DFT results

According to PBEsol, orthorhombic In5 N2 P3 [Imm2] has a length of lattice vector a of 3.883 angstrom, a unit cell dimension b of 19.80 angstrom, a lattice parameter c of 5.423 angstrom, a ρ of 5.536 g cm⁻³, a mean nearest-neighbour distance of 2.310 angstrom and a shortest interatomic distance of 2.179 angstrom.

According to rVV10, hexagonal Mo2 Nb1 S8 V1 [P-6m2] has a length of lattice vector a of 3.256 angstrom and a lattice parameter c of 24.52 angstrom.

According to PBE, orthorhombic Mo1 Ta1 [Cmmm] has a length of lattice vector a of 3.233 angstrom, a unit cell dimension b of 4.674 angstrom, a lattice parameter c of 4.472 angstrom, a ρ of 13.61 g cm⁻³, a mean nearest-neighbour distance of 2.759 angstrom and a shortest interatomic distance of 2.759 angstrom.

At the LDA level, a substitutional As impurity at the Si site (As_Si) (next to 4 Pd, 2 Pt and 2 Si) in orthorhombic Pd1 Pt1 Si2 [Pmc2_1] (sublattice concentration 1/16) shows a length of lattice vector a of 3.543 angstrom, a unit cell dimension b of 5.956 angstrom, a lattice parameter c of 5.531 angstrom, a mean dopant-site bond length (CN = 8) of 2.636 angstrom and a ΔV/V (per-atom volumes) of 0.965 %.

At the LDA level, a substitutional Ta impurity at the Zr site (Ta_Zr) in cubic perovskite BaZrO3 (sublattice concentration 1/7) shows a length of lattice vector a of 4.146 angstrom, a mean dopant-site bond length (CN = 6) of 2.002 angstrom and a ΔV/V (per-atom volumes) of -1.064 %.

According to PBEsol, a (001) surface slab of Co1 Ru1 Si2 (roughly 9 angstroms thick) has a length of lattice vector a of 4.560 angstrom, a unit cell dimension b of 4.561 angstrom, a mean nearest-neighbour distance of 2.323 angstrom and a vertical distance between the top and bottom atoms of 7.558 angstrom.

According to PBEsol, S substituting for N (site 1 of 4) in alpha-Si3N4 [P31c] (1 in 16) has a length of lattice vector a of 7.864 angstrom, a lattice parameter c of 5.705 angstrom, a mean dopant-site bond length (CN = 3) of 2.091 angstrom and a ΔV/V (per-atom volumes) of 4.689 %.

According to r2SCAN, a substitutional Mo impurity at the Hf site (Mo_Hf) in trigonal C1 Hf1 N1 Zr1 [P3m1] (sublattice concentration 1/9) has a length of lattice vector a of 3.193 angstrom, a lattice parameter c of 5.517 angstrom, a mean dopant-site bond length (CN = 6) of 2.255 angstrom and a ΔV/V (per-atom volumes) of -0.988 %.